r2SCAN predicts that ordered Ge1.5Si0.5C (P3m1, trigonal) has a unit-cell edge length a of 3.646 Å, a lattice parameter c of 8.691 Å, a density of 4.481 g cm⁻³, a mean nearest-neighbor separation of 2.074 Å, a d_min(Si–first shell) of 2.308 Å and a maximum first-shell bond length around silicon of 2.353 Å.
PBEsol gives TiV2NbO8 (Cmm2) a unit-cell edge length a of 6.504 Å, a unit-cell parameter b of 6.554 Å, a lattice parameter c of 5.848 Å, a density of 4.938 g cm⁻³, a mean nearest-neighbor separation of 1.908 Å and a d_min(Ti–first shell) of 1.923 Å.
PBE predicts that ordered Hg0.5Zn0.5S (P3m1, trigonal) has a unit-cell edge length a of 4.023 Å, a lattice parameter c of 6.686 Å, a density of 5.850 g cm⁻³ and a mean nearest-neighbor separation of 2.420 Å.
PBE gives TaNb6N7 (P-6m2, hexagonal) a unit-cell edge length a of 2.959 Å, a lattice parameter c of 20.20 Å, a density of 9.072 g cm⁻³, a mean nearest-neighbor separation of 2.234 Å, a d_min(Nb–first shell) of 2.234 Å and a maximum first-shell bond length around niobium of 2.243 Å.